Calculated properties

compound	system	theory	remark	result
gaseous SeMe(OSiMe3)	name: methyl(trimethylsiloxo)selenium	B2GP-PLYP-D3(BJ)//ωB97X-D3(BJ)	not checked against measurements; spin-contaminated	vertical detachment energy of the anion 2.93 eV
gaseous La(iPrCp)	name: (isopropylcyclopentadienyl)lanthanum	CCSD(T)//ωB97X-D3(BJ)	not checked against measurements; spin-contaminated	vertical detachment energy of the anion 0.77 eV
gaseous CoCp(CO)(SMe2)	name: carbonyl(cyclopentadienyl)(dimethyl sulfide)cobalt	r2SCAN-D4//ωB97X-D3(BJ)	not checked against measurements	anion VDE (anion is a weakly bound complex of fragments) 1.70 eV
gaseous MnEt(CO)4	name: tetracarbonyl(ethyl)manganese	ωB97M-V//ωB97X-D3(BJ)	not checked against measurements	vertical detachment energy of the isomerized anion 2.23 eV
gaseous Mg(OH)(dmap)	name: (1-dimethylamino-2-propoxo)(hydroxo)magnesium	B2GP-PLYP-D3(BJ)//ωB97X-D3(BJ)	not checked against measurements; the ion is at best metastable	vertical detachment energy of the anion 0.51 eV